First-principles data

Within r2SCAN meta-GGA, Ga₄N₃P(112̄0) (space group R3m) (6.7 Å film) is found to have an electron affinity χ of 4.10 eV.

Ag2CdGeS4 (space group I-4) was studied in PET-OMat-S (machine-learned potential), where its heat of formation equals -0.36 eV/atom.

Within r²SCAN+rVV10, a neutral oxygen monovacancy in PbRu₂O₆ (space group P3̄1m) (27-atom cell, from the pure elements) is found to have an energy of formation of 3.00 eV.

Nb₄Mo(100) (space group I4/m) (10.9 Å film) was studied in HSE06 hybrid DFT, where its E_vac − EF equals 3.90 eV.

Rh₂PtNiAl₄ (space group R3̄m) was studied in MGGAC, where its DOS within ~0.4 eV of EF equals 0.486 states/eV per atom.

Within MN15, La₄Cs₄Se₃STe₄ (space group R3m) is found to have a calculated band gap Eg of 3.26 eV.

Ta₄AgAu (space group P1) was studied in DFT (PBEsol) (remark: doubtful: it relaxed to a cell whose proportions differ from the given one's by over 8%), where its DOS within ~0.4 eV of EF equals 0.808 states/eV per atom and its mixing enthalpy with respect to C2/m Ta₂Au and C2/m Ta₂Ag equals -1.717 meV per atom.

Within r²SCAN+D3(BJ)-ATM, RuIrCu(110) (space group P4/nmm) (7.6 Å film) is found to have a DOS within ~0.2 eV of EF of 0.910 states/eV per atom.

Hf₈ZrTi₃N₄ (space group C2/m) was studied in DFT (PBEsol), where its heat of formation equals -1.03 eV/atom.

Within BLYP, the (100) surface of Co3Si (space group I4/mmm) (7.1 Å film) is found to have a DOS within ~0.2 eV of EF of 1.367 states/eV per atom, a spin polarization near the Fermi level of -61.90 % and a largest single-site spin moment (m_max) of 1.690 Bohr magnetons.

Titanium replacing vanadium in VW (space group Pm3̄m) (1 in 16) was studied in AM05 (remark: doubtful: it includes the strain energy of another functional's geometry), where its ΔE_sub equals 0.46 eV.

Ti₂ZnAl₃ (space group P6₃/mmc) was studied in r2SCAN meta-GGA, where its a equals 5.144 Å and its c lattice constant equals 8.094 Å.